{"formula": "elementary step RuCl₄* → RuCl₃* + Cl* on RuAl(100) (Al termination) with C₂H₅ pre-adsorbed at 4.7 per nm²", "case": "in-plane cell area 1.07 nm²", "xc": "rev-vdW-DF2", "remark": "the barrier may be too high, as the path starts above the reactants' lowest state; the layer rearranges into a higher form than its reference, and a lower one may exist", "d(Ru–Cl) at the transition state for the bond being cleaved [angstrom]": 3.11, "abs(ν_imag) at the TS, rigid slab [1/cm]": 9, "q_ads(TS), net Bader charge [e]": -2.89, "E_ZPE(TS) − E_ZPE(IS) [eV]": -0.03}